Computed values

Within r2SCAN+rVV10, AsH3 adsorbed on chlorinated rutile TiO2(110), with 2.6 terminal Cl and 2.6 bridging Cl per nm² (coverage 0.87 per nm², intact) is found to have a net atoms-in-molecules (Bader) charge on the adsorbate of 0.14 e and an adsorption-induced change in vacuum level, ΔE_vac of -0.38 eV.

Within RPBE//rev-vdW-DF2, Si2Cl6 coadsorbed with a pre-existing acetylacetonate adlayer (2.6 acac per nm²) on a Co/Si-terminated CoSi(100) slab (1.56 nm² cell, acac: acetylacetonate) (remark: the same calculation in rev-vdW-DF2 missed its lab check on clean surfaces) is found to have a ΔE_ads (negative for stable adsorption) of 0.25 eV.

Within HSE06 on r2SCAN geometries, a Ga atom (bonded to 4 O at 1.83 to 1.90 Å) in amorphous In-Ga-Zn-O (In:Ga:Zn = 1:3:2) (defect-free, quenched sample 6) (remark: such values missed their lab check; a learned potential made the glass) is found to have a ⁷¹Ga quadrupole coupling C_Q (eQV_zz/h) of 13.5 MHz.

Within PBEsol ΔSCF on r2SCAN+rVV10 geometries, an N atom (bonded to 2 C and Si; one of 2 alike) of intact adsorbed SiH2(NEt2)2 on clean Ir(111) (coverage 0.63 per nm²) (remark: not checked against measurements; at best metastable, as a reacted form is lower) is found to have a core-level N 1s binding-energy shift (relative to N bonded to 2 C and Si in gaseous SiH2(NEt2)2, after adding the adsorbate-free surface's work function) of 0.03 eV.

Within HSE06, silicon replacing sulfur (SiS) in B1 lead sulfide (remark: this charge state isn't settled) is found to have a distance between Si and its nearest neighbor S in the +2 charge state of 2.17 Å and a displacement of Si from the lattice site in charge state +2 of 0.92 Å.

Within RPBE, Si on W's site paired with one W vacancy in WSi2 (tungsten disilicide) (I4/mmm) (remark: the same calculation in r2SCAN missed its lab check on diffusion in compounds; a lower path may exist; may not be converged with the cell's size) is found to have a basal-plane diffusion activation energy Q, E_f + Em, stoichiometric composition at 300 °C of 9.36 eV and a defect formation energy plus migration barrier along the c axis, stoichiometric crystal at 300 °C of 11.26 eV.

Si2H6* + Br* → SiH3SiH2* + HBr* on Si-terminated NbSi2(10-12) with a Br precoverage of 6.5 per nm² (1.53 nm² cell) was studied in rev-vdW-DF2 (remark: the barrier may be too high, as the path starts above the reactants' lowest state; the surface itself rearranges; the layer rearranges into a higher form than its reference, and a lower one may exist), where its transition-state Si–H bond length for the bond being broken equals 1.96 Å, its forming H-Br bond distance at the TS equals 1.71 Å, its rigid-slab imaginary frequency at the first-order saddle point, given as a positive number equals 687 cm-1, its Bader charge on the adsorbate in the transition state (net) equals -0.27 e and its zero-point energy contribution to the forward activation barrier equals -0.14 eV.

Within r2SCAN, an O atom (bonded to 1 In and 3 Zn; 3.59 Å from the defect) at an O vacancy (charge +2; the missing O was bonded to 1 In and 2 Zn; nearest metals Zn at 2.0 Å, Zn at 2.1 Å, In at 2.2 Å, Zn at 3.4 Å and Zn at 3.6 Å) in non-crystalline In-Zn oxide of metal composition In:Zn = 1:1 (remark: not checked against measurements; a learned potential made the glass; without the cell's charged background, about 0.2 eV higher per unit of positive charge; with the core hole its sign may differ) is found to have an initial-state chemical shift of the O 1s binding energy from its mean in the defect-free film of -0.22 eV and an initial-state oxygen 1s core-electron binding energy minus that of the same atom without the defect of 0.19 eV.

Within DD-PBE0 on HSE06 geometries, In on Hf's site next to Si on Hf's site in monoclinic HfO2 (P21/c) (charge 0, spin 1/2, about C1 symmetry, nucleus: Hf with 7 O at 2.02 to 2.33 Å, 3.54 Å from the atom with the most spin) (remark: a lower, rearranged state exists) is found to have a N↑ − N↓ in the atom's Voronoi cell of -0.001 electrons.

Within RPBE, an isolated Cr adatom at the A-type step (square microfacet) of Co(0001) (remark: functionals disagree on its spin) is found to have a closest Co contact distance at the base of the step of 2.50 Å, an adatom Bader charge at the step's foot of 0.53 e and a size of the Hirshfeld local spin moment at the step foot of 3.86 μB.

Within r2SCAN, an O atom (bonded to 3 Ga; 2.60 Å from the defect) at interstitial H (charge +1; as a hydroxyl; nearest metals Ga at 2.3 Å, In at 2.6 Å, Ga at 2.7 Å, In at 2.9 Å and In at 2.9 Å) in non-crystalline In-Ga oxide of metal composition In:Ga = 1:5 (remark: not checked against measurements; a learned potential made the glass; without the cell's charged background, about 0.2 eV higher per unit of positive charge; with the core hole its sign may differ) is found to have an initial-state chemical shift of the O 1s binding energy from its mean in the defect-free film of -0.24 eV and an initial-state oxygen 1s core-electron binding energy minus that of the same atom without the defect of 0.11 eV.

The gallium–vacancy complex (GaAl–VN) in wurtzite aluminum nitride (P63mc) (charge 0, spin 1/2, about C1 symmetry, nucleus: Al with 3 N at 1.87 to 1.90 Å, 3.13 Å from the atom with the most spin) was studied in r2SCAN on HSE06 geometries (remark: the isotropic part lacks core polarization), where its a_iso(²⁷Al) equals 141 MHz and its b(²⁷Al) = (A∥ − A_iso)/2 equals 12.5 MHz.

the gas-phase abstraction dicarbonyl(ethylcyclopentadienyl)rhodium + NH2 → Rh(cyclo[C(CHCH3)CHCHCHCH])(CO)2 + NH3 was studied in ωB97M-V//ωB97X-D3(BJ), where its ratio of the Eckart tunneling-corrected to the uncorrected rate constant for the highest TS at 100 °C equals 5.4, its ratio of the Eckart tunneling-corrected to the uncorrected rate constant for the highest TS at 200 °C equals 2.8, its ratio of the Eckart tunneling-corrected to the uncorrected rate constant for the highest TS at 300 °C equals 2 and its ratio of the Eckart tunneling-corrected to the uncorrected rate constant for the highest TS at 400 °C equals 1.7.

Within HSE06 ΔSCF on r2SCAN geometries, an In atom (with a share of the trapped electrons; neighbours O at 2.10, 2.16, 2.21, 2.32 and 2.43 Å; nearest metal In at 2.93 Å; 2.58 Å from the defect) at interstitial H (charge -1; as a hydroxyl; nearest metals Ga at 2.5 Å, In at 2.6 Å, In at 2.6 Å, Ga at 2.6 Å and In at 3.1 Å) in amorphous In-Ga-Zn-O (In:Ga:Zn = 3:1:1) (remark: not checked against measurements; a learned potential made the glass; metals trap two of the electrons, and in HSE06 such forms are almost never as stable as charge +1; without the cell's charged background, about 0.2 eV higher per unit of positive charge) is found to have an indium 3d core-level binding energy minus its mean value in the film without defects of -0.02 eV.

Within r2SCAN+rVV10, a substrate-free Hf0.5Zr0.5O2 film with a thickness of 6 cation layers, cut parallel to the (010) plane of the polar Pca21 crystal (polar axis c, Hf and Zr in alternate planes, 2×1 cell, bare, doped with 1 Ge for Hf per 53 Å² cell, dopants in the outermost cation layer) (remark: not checked against measurements; the k-mesh can miss a band edge) is found to have an ionization energy of the surface near the dopants of 7.83 eV, an ionization energy I of the face farther from the dopants of 8.08 eV, a surface electron affinity on the side of the slab closer to the dopants of 3.65 eV, a depth of the conduction band minimum below the vacuum level of the far face of 3.90 eV and a computed E_gap (counting any surface states) of 4.18 eV.

The reaction O-SiH3* + glycol → O-SiH2(OCH2CH2OH)* + H2 (co-reactant's ligand exchange; following O-H* + SiH3(NiPr2) → O-SiH3* + HNiPr2; the grafted Si is bonded to one O of the surface) on α-cristobalite SiO2(101) with 4.9 single silanols per nm² (1.63 nm² cell) was studied in transition-state theory on rev-vdW-DF2//r2SCAN+rVV10 (remark: r2SCAN+rVV10 missed its lab check on barriers; a higher saddle may lie on the way), where its log10 of the reaction rate per free site (s⁻¹) from the gas phase at 1 Torr and 100 °C equals -6.3, its log10 of the reaction rate per free site (s⁻¹) from the gas phase at 1 Torr and 200 °C equals -5.3, its log10 of the reaction rate per free site (s⁻¹) from the gas phase at 1 Torr and 300 °C equals -4.6, its log10 of the reaction rate per free site (s⁻¹) from the gas phase at 1 Torr and 400 °C equals -4.2, its log10 k for the surface reaction of the adsorbed reactant (k in s⁻¹, 100 °C) equals -4.9 and its log10 k for the surface reaction of the adsorbed reactant (k in s⁻¹, 200 °C) equals -1.3.

a 2D Ga2Se3 monolayer of the α-In2Se3 structure type (at +4% biaxial strain, in a form with both metals fourfold, on the polar form's lattice) was studied in PBEsol (remark: not checked against measurements), where its energy relative to the polar phase equals 20.81 meV per 5-atom cell.

Within ωB97X-D3(BJ), the gas-phase reaction Hf(CH3O)(MeCp)2(CH3) + cyclo[CH2SiH2CH2SiH2] → Hf(CH2SiH2CH2SiH2OCH3)(MeCp)2(CH3) (second reactant: a molecular model of a carbosilane ring of two Si; surface modeled: a low-k organosilicate) is found to have a ΔSr(T = 298 K, P = 1 bar) of -186.6 J/(mol K) and a ΔZPE_rxn of 8.5 kJ/mol.

the reaction Sc(MeCp)3* → Sc(cyclo[C(CH2)CHCHCHCH])(MeCp)2* + H* on Al/Sc-terminated Al3Sc(111) precovered with 6.9 CH3 per nm² (2.03 nm² cell) was studied in rev-vdW-DF2 (remark: this method missed its lab check on clean surfaces' barriers; the surface itself rearranges; the layer rearranges into a higher form than its reference, and a lower one may exist), where its intrinsic activation energy of the surface step, from the adsorbed reactant equals 1.38 eV and its apparent activation energy relative to the gas-phase reactant equals 0.80 eV.

Ag on Zn's site next to Li on Zn's site in wurtzite ZnO (P63mc) (charge 0, spin 1, about Cs symmetry, nucleus: Zn with 4 O at 1.92 to 2.01 Å, 3.34 Å from the atom with the most spin, mean of 2 alike) was studied in HSE06 (remark: the isotropic part lacks core polarization), where its ⁶⁷Zn isotropic hyperfine interaction A_iso equals -4.92 MHz and its ⁶⁷Zn anisotropic hyperfine constant b (A∥ = a + 2b) equals -0.57 MHz.

Within r2SCAN, an ordered alloy with Nb on 1 of 8 Ti sites in TiN (titanium nitride) (Fm-3m) (neutral Ti7NbN8 cell of symmetry Fm-3m, in tension along [100], other stresses relaxed) is found to have a [010] lateral strain at a longitudinal tensile strain of 1% of -0.2 %, a [010] lateral strain at a longitudinal tensile strain of 2.5% of -0.4 %, a [010] lateral strain at a longitudinal tensile strain of 5% of -0.8 %, a [010] lateral strain at a longitudinal tensile strain of 7.5% of -1.1 %, a [010] lateral strain at a longitudinal tensile strain of 10% of -1.5 % and a [010] lateral strain at a longitudinal tensile strain of 12.5% of -1.8 %.

Within r2SCAN with HSE06 band edges, fluorine in an interstitial position (F(i)) in GaAl3P4 (P-43m) (an ordered alloy) (remark: a lower state may be missing) is found to have a trap level Et − Ev (1-/1+) of 0.47 eV and a trap depth Ec − Et (1-/1+) of 1.84 eV.

Within HSE06, iridium replacing titanium (IrTi) in Pb2ZrTiO6 (PZT 50/50) (R3m) is found to have a 0–0 transition energy for electron capture starting from charge state 0 of 2.17 eV, a dFC (electron capture, initial charge state 0) of 0.75 eV, an average phonon energy ⟨ħω⟩ for electron trapping at a defect of charge 0 of 77 meV, a classical energy barrier to non-radiative electron capture by the defect in charge state 0 of 0.67 eV, a luminescence peak if a centre of charge 0 captures an electron radiatively of 1.42 eV and a spectral width of the emission at T = 300 K (e⁻ capture, initial q = 0) of 0.60 eV.

IrAl growth by thermal ALD on mixed Al/Ir-terminated IrAl(110) with the pulse sequence Ir(acac)(CO)2–AlCl3–H2 (doses: 10 Pa for 2 s then 100 Pa for 10 s then 100 Pa for 10 s, with 5 s purges, acac: acetylacetonate) was studied in a mean-field microkinetic model on r2SCAN+rVV10//rev-vdW-DF2 (worse than guessing on published processes) (remark: this model missed its lab check; growth from the precursor alone may be false; the model has no sink for the precursor's carbon, so any that stays limits growth; no growth of IrAl, with solid Al2O3 favoured; that may be false, as this functional puts deposition too far uphill; not yet steady), where its net GPC (Al, 200 °C) equals 0.026 atoms/nm² and its net GPC (Ir, 200 °C) equals 0.11 atoms/nm².

Within PBEsol (partly with r2SCAN force constants) + T-matrix, a substitutional nickel impurity (NiC) in diamond (carbon) (charge +2) (remark: not checked against measurements; from a small supercell, whose images affect the defect strongly) is found to have a lowest resonance frequency in phonon scattering from the phase shifts, including broad resonances of 7.0 THz.

La on Hf's site next to a vacancy of O in HfSiO4 (I41/amd) (charge 0, spin 1/2, about Cs symmetry, nucleus: O with 1 Si at 1.62 Å and 2 Hf at 2.13 to 2.29 Å, 1.62 Å from the atom with the most spin, mean of 2 alike) was studied in HSE06 (remark: this charge is never the stable one), where its p-projected spin magnetization within the atom's PAW sphere equals 0.046 electrons.

Within optB88-vdW//rev-vdW-DF2, cyclo[CH(SiH3)CHCHCHCH]* on Si/Ti-terminated Ti5Si3(0001) (remark: the same calculation in rev-vdW-DF2 missed its lab check on binding energies; the program warned about an electronic state; some starts fell apart, so it may be short-lived) is found to have a G_ads (harmonic), 10 Pa, 200 °C of -1.21 eV, a G_ads (harmonic), 10 Pa, 300 °C of -0.93 eV and a G_ads (harmonic), 10 Pa, 400 °C of -0.65 eV.

Ru_6 on clean GaN(10-10) (lowest heaped or upright form) was studied in r2SCAN+rVV10 (remark: the program warned about an electronic state), where its net spin magnetization of the cluster by Hirshfeld partitioning equals 1.1 μB.

CH2OH adsorbed on Mo(110) precovered with 1.1 PhMe per nm² (1.75 nm² cell) was studied in rev-vdW-DF2 (remark: this method missed its lab check on clean surfaces), where its energy of formation from CH4(g), H2O(g) and H2(g) equals 0.72 eV.

the reactant complex of the gas-phase abstraction Co(Me-amd)2 + OH → Co(CH3NC(CH2)NCH3)(Me-amd) + H2O (quintet; Me-amd: N,N'-dimethylacetamidinate) was studied in ωB97X-D3(BJ), where its interatomic distance R(C-H) for the bond cleaved during the reaction equals 1.10 Å, its Mayer bond index of the C-H bond that the reaction cleaves equals 0.94, its O–H distance (bond formed in the reaction) equals 5.47 Å and its Mayer bond index of the O-H bond that the reaction creates equals 0.00.

An O atom (bonded to 1 Ga and 2 Zn; to 2 Ga and 2 Zn without the defect; 2.00 Å from the defect) at an O vacancy with one H 2.3 Å away (charge +1; as H on metal; the missing O was bonded to 1 In, 1 Ga and 2 Zn; the metals nearest to the vacant site are Ga at 2.0 Å, Zn at 2.2 Å, Zn at 2.4 Å, In at 3.0 Å and Ga at 3.1 Å) in amorphous InGaZnO4 (a-InGaZnO4) was studied in LAK on r2SCAN geometries (remark: such values missed their lab check; a learned potential made the glass), where its ¹⁷O quadrupolar coupling constant C_Q equals 4.87 MHz.

Within r2SCAN+rVV10, the band of the umbrella of CH3 bonded to C (one mode per cell) at the reacting site after the step Pt(MeCp)Me3 → Pt(MeCp)Me2* + Me* on Ru(0001) with 0.25 ML of O in hcp hollows, (2×2) (1.0 nm² cell) (remark: not checked against measurements; the product may have lower forms) is found to have an IR band intensity per simulation cell (electric field along the surface normal) of 0.2 km/mol.